Calculated properties

According to HSE06, intermetallic NbIr5 (Cmmm, no. 65) has a lowest optical phonon at the zone centre (negative if imaginary) of 115.7 cm⁻¹.

At the MACE-MPA-0 (machine-learned potential) level, Ca2AlNbO6 (calcium aluminum niobium oxide) (Fm-3m, no. 225) shows a shear modulus (Hill average) of 94.49 GPa, a Young's modulus (Hill average) of 239.6 GPa, an elastic constant C11 of 305.7 GPa, an elastic constant C12 of 105.4 GPa, an elastic constant C44 of 90.90 GPa and a highest zone-centre vibration of the computed cell of 857.6 cm⁻¹.

At the mBEEF level, Al3P2As (Imm2) (+1.5% biaxial strain in the (100) plane) shows an energy relative to the unstrained cell of 5.316 meV/atom and a mean in-plane stress, positive in tension of 2.689 GPa.

According to PET-OMat-S (machine-learned potential), intermetallic La2AgPt5Al4 (Cmmm, no. 65) has a transverse speed of sound in a polycrystal of 2.348 km/s and an elastic Debye temperature of 293.6 K.

According to r2SCAN, Na2Ga2SSe3 (C2) has a hole mass (harmonic mean over directions) of 0.572 m_e.

At the r2SCAN level, LiGaSbH (P3m1, no. 156) shows a hole mass (harmonic mean over directions) of 0.171 m_e.

According to GFN1-xTB (tight binding), Al5P4Sb (I-4, no. 82) has a bulk modulus of 68 GPa.

At the SOGGA11 level, YCuP2 (yttrium copper phosphide) (I-4m2, no. 119) shows a density of states within about 0.2 eV of the Fermi level of 0.320 states/eV per atom, a mean Fermi velocity of 4.057 10⁵ m/s, a Drude plasma energy (mean over directions) of 2.983 eV, a Drude plasma energy (in the basal plane) of 3.205 eV, a Drude plasma energy (along c) of 2.481 eV and a resistivity times mean free path, ρλ (mean over directions) of 32.76 10⁻¹⁶ Ω m².

At the PBEsol level, PbCd3Se2S2 (C2, no. 5) shows a static permittivity of 11.7.

According to evGW0@r2SCAN, Sn2O3 (C2/m) has a computed band gap of 2.60 eV.

According to PET-OMat-S (machine-learned potential), Co3PdMn4 (Im-3m) (on the lattice of Co3NiMn4) (remark: without LO-TO splitting) has a top optical phonon of 352 cm⁻¹.

At the HSE06 level, Al4PAs3 (P-4m2, no. 115) (+1% biaxial strain in the (001) plane) shows a computed smallest direct gap of 2.036 eV.

According to PBEsol, intermetallic Mg3Y2Hf (P4/mmm, no. 123) (remark: without LO-TO splitting) has a top optical phonon of 245 cm⁻¹.

At the r2SCAN level, SiSn (Cm) (at 6 GPa) shows a lowest optical phonon at the zone centre (negative if imaginary) of 34.71 cm⁻¹.

According to r2SCAN, In4GaSb5 (Imm2) (-1.2% biaxial strain in the (001) plane) has a longest distance from Sb to its first shell of neighbours of 2.832 Å and a strain normal to the (001) plane of 1.192 %.

At the HSE06 level, Ca2PtAuP2 (P-6m2) shows a density of states within about 0.2 eV of the Fermi level of 0.164 states/eV per atom.